First-principles data

DFT-PBEsol gives Mg2Sn2As3 [R3m] a density of states within about 0.4 eV of the Fermi level of 0.382 states/eV per atom. rev-vdW-DF2 gives the (1 1 0) surface plane of MoReS2Te2 [Imm2] (slab thickness = 10.2 Å) an ionization potential of 4.73 eV. GW (G₀W₀@PBE) gives LiGaS2 [C2] a calculated band gap of 2.73 eV. When LiGaS2 (Pna21) is measured, the band gap is 4.15 eV. DFT-r2SCAN predicts that the (100) surface of WPtPd [Imm2] (6.9 Å film) has a density of states within about 0.2 eV of the Fermi level of 0.665 states/eV per atom. DFT-r2SCAN predicts that a neutral Si_N center (next to 3 Si) in ordered Ge1.5Si1.5N4 [P-6] (28 atoms per supercell) has a mean outward shift of the defect site's first shell of neighbours of 0.396 Å and a largest shift of a host atom of 0.396 Å. MACE-MPA-0 (machine-learned potential) gives a neutral Te vacancy (site 1 of 4) in HfSTe [P3m1] (36-atom cell, from the pure elements) (remark: doubtful: it includes the strain energy of another functional's geometry) a formation energy of 2.03 eV. DFT (LDA) gives a nanosheet of Sn3ZnO4 [Pmm2] (1L) (remark: doubtful: it relaxed to a cell whose proportions differ from the given one's by over 8%) a formation energy of -1.33 eV/atom. rev-vdW-DF2 predicts that a neutral V_Sn center (site 2 of 2) in Sn2SiGe3 [P3m1] (24-atom cell, μ_i = μ_i(pure element)) (remark: doubtful: it includes the strain energy of another functional's geometry) has a formation energy of 1.25 eV. DFT-PBE predicts that YScN2 [P4/nmm] has a bulk modulus of 170 GPa. PW91 predicts that NaCrSe2 [R-3m] has a largest spin moment on one atom of 2.863 μB. In experiments on it, the ordered moment is 2.3 μB (for Cr, neutron diffraction). MACE-MPA-0 (machine-learned potential) gives Si4C2SnGe [I-4] a formation energy of 0.28 eV/atom. TPSS predicts that a neutral Si vacancy (site 9 of 9) in GeSi3 [P3m1] (36-atom cell, Si-rich) (remark: doubtful: it includes the strain energy of another functional's geometry) has a formation energy of 2.52 eV. DFT-PBE predicts that a (11-20)-oriented film of NaBiS2 (~8 Å slab cut parallel to {110} of the cubic parent structure, with Ti occupying the outermost Bi sites) has a work function of 3.48 eV. DFT (LDA) predicts that Nb substituting for W in a sheet of WSe2 (11.1% Nb) has a work function of 5.63 eV. DFT (LDA) predicts that Li substituting for Fe in a sheet of FeS (5.56% Li) has a work function of 5.01 eV. DFT-PBE gives the (100) surface of CaNi2P2 [I4/mmm] (3.9 Å film) (remark: doubtful: it includes the strain energy of another functional's geometry) a surface energy of 1.07 J/m2.